Simulation summary

## PbSiGe2 in R3m, (11-20)-oriented surface, d_slab = 4.2 Å
PBEsol results
ionization potential: 4.71 eV

## rhombohedral BiAlO3 in R3c, Ge replacing Bi, site fraction 1/8
MACE-MPA-0 (machine-learned potential) results
substitution energy E_sub: 0.51 eV

## Ga2AlAs3 in Cm, (010)-oriented surface, d_slab = 18.1 Å
PBEsol results
E_surf: 0.78 J/m^2

## zirconium(IV) silicate (ZrSiO4) in I-4m2, (100)-oriented surface, d_slab = 5.6 Å
r²SCAN results
ionization potential: 6.12 eV